aniline adsorbed on TiN(111), with a full layer of O in the places of the next N, associative (non-dissociative) adsorption at 1.08 nm⁻² by rev-vdW-DF2 (remark: an idealized termination; a bond of the surface opens) → shortest bond length between an C atom of the adsorbate and an Ti atom of the surface 2.46 Å